Sb<sub>2</sub>Te<sub>5</sub> (space group Fdd2, orthorhombic) | DFT-PBEsol | formation energy per atom: 0.08 eV/atom
niobium nitride Nb<sub>4</sub>N<sub>5</sub> (space group I4/m, tetragonal), ε<sub>biax</sub> = -0.8% in the (001) plane | LAK | calculated E<sub>gap</sub>: 0.00 eV
FeCo<sub>4</sub>Ga<sub>3</sub> intermetallic (space group P4/mmm, tetragonal) | MACE-MPA-0 (machine-learned potential) | lowest optical-branch frequency at the BZ center (negative for an imaginary mode): 98.60 cm^-1
rubidium hexafluorotantalate (RbTaF<sub>6</sub>) (space group Fm-3m, cubic), +2% uniaxial strain parallel to [001] | r2SCAN+D3(BJ)-ATM (remark: without LO-TO splitting) | highest Γ-point phonon frequency: 692 cm^-1
Ti<sub>3</sub>Cu<sub>2</sub>Pd intermetallic (space group P4/mmm, tetragonal), using the Ti<sub>3</sub>Ir<sub>2</sub>Pd cell parameters | WC | DOS within ~0.2 eV of E<sub>F</sub>: 1.489 states/eV per atom
BaScSiF (space group P4/nmm), +0.75% biaxial strain in the (100) plane | MACE-MPA-0 (machine-learned potential) | V/N: 25.6 Å^3/atom
TaNbSiGe (space group Pmm2, orthorhombic) | HSE03 | calculated E<sub>gap</sub>: 0.00 eV
scandium tin arsenide Sc<sub>2</sub>SnAs (space group R-3m, rhombohedral) | DFT (LDA) | DOS within ~0.2 eV of E<sub>F</sub>: 0.387 states/eV per atom | mean Fermi speed: 4.823 10⁵ m/s